First-principles data

| crystal | symmetry | case | method | remark | result |
|---|---|---|---|---|---|
| TaNbVMo | F-43m | - | DFT (r2SCAN) | - | Curie Weiss temperature -212 K |
| FrLiHgPo2 | Cmme | - | r2SCAN+rVV10 | - | field gradient Vzz (Hg) -59.5 ×10²¹ V/m²; field gradient's asymmetry (Hg) 0.11; quadrupole coupling size (Hg) 557 MHz; highest NQR line (Hg) 279 MHz |
| cotunnite-type calcium difluoride | - | conduction electrons | HSE06 + SOC | - | highest power factor over relaxation time (300 K) 3.0 ×10¹⁰ W/(m K² s); highest power factor over relaxation time (600 K) 8.6 ×10¹⁰ W/(m K² s); highest power factor over relaxation time (900 K) 18 ×10¹⁰ W/(m K² s) |
| La3Pt6Zn2 | Im-3m | - | DFT (r2SCAN) | - | field gradient Vzz (Pt) 36.7 ×10²¹ V/m²; field gradient's asymmetry (Pt) 0.15 |
| Ba2Ca3Pd2 | C2/m | - | DFT (r2SCAN) | - | resistivity times mean free path along worst axis 47.9 ×10⁻¹⁶ Ω m² |
| Y2Au4Al | R-3m | - | DFT (r2SCAN) | - | field gradient Vzz (Y) 0.06 ×10²¹ V/m² |
| Sn3As2Te2S4 | R-3m | conduction electrons | r2SCAN + SOC | The undoped crystal's own electrons and holes change the coefficient by 10 μV/K or more up to 10¹⁸ per cm³ at 300 K, up to 10¹⁹ at 600 K and up to 10²⁰ at 900 K, and the second set's often at heavier doping and lower temperature too. Those values, of which some even have their sign reversed, hang on the gap, and on giving electrons and holes the same relaxation time. r2SCAN usually makes a gap too narrow. HSE06 gives these bands a gap of 0.18 eV | Seebeck coefficient at 600 K (doping 1e+19 per cm³) -4 μV/K |
| cation-ordered rock-salt trilithium niobate | - | at 300 K | DFT (r2SCAN) | - | frequency below which heat is carried (50%) 71 cm-1; frequency below which heat is carried (90%) 131 cm-1 |
| HgCdO2 | C2/m | F on O's site, in equilibrium with the phases into which the crystal would decompose | r2SCAN with HSE06 band edges | further charges may be stable; The perfect crystal gains by a distortion that a defect or a carrier set off in another calculation, so it is probably unstable at 0 K, and these numbers are for the undistorted form | formation energy with Fermi level at valence band top (charge +1) -0.49 eV |
| Li2HgZnF8 | C2/m | - | DFT (r2SCAN) | - | quadrupole coupling size (Hg) 69.7 MHz; highest NQR line (Hg) 36.3 MHz |
| magnesium dimolybdate | P2_1/c | at 300 K | DFT (r2SCAN) | - | frequency below which heat is carried (50%) 51 cm-1; frequency below which heat is carried (90%) 271 cm-1 |
| wurtz-stannite Cu2HgSiSe4 | - | - | GW (G0W0@r2SCAN) | - | computed least direct gap 0.91 eV; computed band gap with spin-orbit coupling 0.89 eV; computed least direct gap with spin-orbit coupling 0.89 eV |
| ZnInGaO4 | R3m | H on O's site, site 3a at 0 0 0.36 | r2SCAN with HSE06 band edges | further charges may be stable | transition level above valence band (+1/0) 2.98 eV |
| GePN3 | P2_1 | - | DFT (r2SCAN) | - | rms displacement at 298 K (Ge, a) 0.058 Å; rms displacement at 298 K (Ge, b) 0.054 Å; rms displacement at 298 K (Ge, c) 0.057 Å; rms displacement at 298 K (P, a) 0.054 Å; rms displacement at 298 K (P, b) 0.050 Å; rms displacement at 298 K (P, c) 0.053 Å |
| Mn3Co4Ga | I4/mmm | - | DFT (r2SCAN) | - | lowest plasmon 15.89 eV; width of hyperbolic range 0.00 eV |
| strontium diazide | Fddd | at 300 K | DFT (r2SCAN) | - | lattice thermal conductivity within one 100 nm grain (a) 2.2 W/(m K); lattice thermal conductivity within one 100 nm grain (b) 2.4 W/(m K); lattice thermal conductivity within one 100 nm grain (c) 1.5 W/(m K) |